Calculated properties

When Ba₂NiGa (Amm2, No. 38) is calculated with r2SCAN+rVV10, the magnetic moment per atom is 0.00 μ_B/atom.
When Ti₂C(311) (Fd3̄m, No. 227) is calculated with r²SCAN, the γ_surf is 2.63 J m-2.
When CeAuAl4Ge2 (R-3m) is calculated with r²SCAN, the ΔH_f is -0.52 eV atom⁻¹.
We ran r²SCAN on α-cristobalite SiO₂ (P4₁2₁2, No. 92) and found that its lattice thermal conductivity along the a axis at room temperature from the Boltzmann transport equation with r2SCAN is 4.72 W/m·K, its κ_L along b at room temperature (r2SCAN, phonon BTE) is 4.72 W/m·K, its κ_L,c(300 K) from DFT (r2SCAN) + phonon BTE is 4.50 W/m·K, its thermal-conductivity-weighted median phonon mean free path at room temperature from r2SCAN BTE calculations is 3.0 nm, its mean κ_lat at room temperature with no phonon–isotope scattering (r2SCAN phonon BTE) is 4.67 W/m·K and its fractional four-phonon contribution to the inverse lifetime of heat-carrying phonons at room temperature from Boltzmann transport theory at the r2SCAN level is 34.3 %. Experimentally, it has a thermal conductivity of 6 W/(m K) (α-cristobalite, 298 K, approximate value).
We ran LDA on Sc₄In₃Al (P4/mmm, No. 123) and found that its magnetic moment per atom is 0.00 μ_B/atom.
When defect chalcopyrite HgGa2S4 (I-4) is calculated with ensemble Monte Carlo (on r2SCAN's valleys corrected by HSE06), the mean electron velocity over the first 50 nm of travel (E = 100 kV/cm) is 1.89 10⁷ cm/s and the v_drift (electrons, F = 100 kV/cm) is 1.53 10⁷ cm/s.
When V₃Rh₂ (I4/mmm, No. 139) is calculated with r²SCAN, the r2SCAN resistivity of a square wire of width 8 nm at room temperature, including any spin-orbit correction is 46.1 μΩ·cm, the Drude relaxation time at room temperature (r2SCAN, with any spin-orbit correction) is 5.8 fs, the phonon-limited electrical resistivity at 77 K from the Ziman formula is 6.84 μΩ·cm, the Drude plasma energy at the r2SCAN level, with any correction for the spin-orbit interaction is 4.25 eV, the temperature coefficient of the phonon-limited resistivity at room temperature (r2SCAN, with any spin-orbit correction) is 0.371 % per K and the resistivity anisotropy ρ_max/ρ_min (r2SCAN, with any spin-orbit correction) is 2.08.
When the (100) surface of L10 FePt (P4/mmm) is calculated with r²SCAN, the γ_surf is 2.26 J m-2.
We ran r²SCAN on LiGe₂VO₆ (P2₁/c, No. 14) (remark: without scattering by spins) and found that its lattice thermal conductivity along the a axis at room temperature from the Boltzmann transport equation with r2SCAN is 3.55 W/m·K, its κ_L along b at room temperature (r2SCAN, phonon BTE) is 4.15 W/m·K, its κ_L,c(300 K) from DFT (r2SCAN) + phonon BTE is 4.16 W/m·K, its mean κ_lat at room temperature with no phonon–isotope scattering (r2SCAN phonon BTE) is 3.91 W/m·K and its largest eigenvalue of κ_lat (r2SCAN, phonon BTE, T = 300 K) is 4.20 W/m·K.
We ran HSE on BaCuScTe₃ (Cmcm, No. 63) and found that its calculated band gap E_g is 0.85 eV.
We ran r²SCAN on NiAs-type IrSn(202̄1) and found that its γ_surf is 1.55 J m-2.
When Th₆PtC₄ (C2/m, No. 12) is calculated with r2SCAN+rVV10, the mean atomic volume is 21.7 Å3/atom.
We ran r2SCAN+rVV10 on perovskite SrHfS3 (Pnma) and found that its ΔH_f is -2.11 eV atom⁻¹.
We ran r²SCAN on MoNi5Cu2 (I4/mmm) and found that its shear modulus G is 86 GPa and its Young's modulus E is 229 GPa.
We ran r²SCAN on Zn3Al2Te6 (R3) (remark: without LO-TO splitting) and found that its top zone-centre optical mode is 315 cm⁻¹.
We ran r²SCAN on Ca₄PdAu (C2/c, No. 15) and found that its magnetic moment per atom is 0.00 μ_B/atom.
We ran r²SCAN on Sc4GeS2 (Cmcm) and found that its principal plasma energy ratio ħω_p,mid/ħω_p,max is 0.92, its solar absorptance α_s (flat surface) is 52 %, its light transmittance τ_v of a layer of thickness 200 nm under daylight illumination is 0.00 %, its −ε′/ε″ (555 nm) is 0.00, its reflectance (555 nm) is 39 % and its reflectance contrast between polarisations at 555 nm is 7 points.
We ran GGA-PBEsol on SrCuBi (P6₃/mmc, No. 194) and found that its ρ is 7.46 g cm⁻³, its formation energy with respect to competing phases is 49 meV/atom and its density of states at the Fermi level is 0.05 per eV per atom.
We ran r²SCAN on CaLa₂C (P3̄m1, No. 164) and found that its mean atomic volume is 31.8 Å3/atom.
When LiMg2GaSe4 (Pmn21) is calculated with r2SCAN+rVV10, the ΔH_f is -1.24 eV atom⁻¹.
When Cu₂ZnGeTe₂Se₂ (C2, No. 5) is calculated with r2SCAN+rVV10, the largest eigenvalue of κ_lat (r2SCAN, phonon BTE, T = 300 K) is 7.35 W/m·K.
We ran anisotropic Eliashberg theory in r2SCAN on Y₃Se₄ (Cmmm, No. 65) and found that its anisotropic Eliashberg T_c (r2SCAN, with any spin-orbit correction) is 0.1 K.
When Rh₂TeO₆(013) (Pnnm, No. 58) is calculated with r2SCAN+U, the γ_surf is 1.48 J m-2.
When Bi2In2Se5 (P-3m1) is calculated with r2SCAN+rVV10, for the best-conducting or the mean polarisation (remark: above a zero of ε1 at 0.19 eV that is too damped to count), the lowest plasmon energy for the electric field along the most conductive direction or averaged over directions is 15.47 eV.